Computed values

Formula & Case & Functional & Remark & Result \\
\hline
bare α-Al2O3(0001) & ligand transfer O* + SO2Cl2 → O-SO2Cl* + Cl*, which hands Cl to a top Al atom (originally bonded to 3 O), 1.37 nm² cell & r2SCAN+rVV10 & includes a rearrangement of the surface & zero-point correction to the reaction energy (from the separated reactants to the product) 0.03 eV \\
pristine GaP(110) & etch step *PH2 + *PH → *P + PH3(g) (PH3 forming from PH2 and a neighbouring PH; once the site has reacted with 3 HF), 1.25 nm² cell & r2SCAN+rVV10 & the initial surface may have a lower form; the product's form varies between like surfaces & zero-point correction to the reaction energy (to the separated products) -0.08 eV \\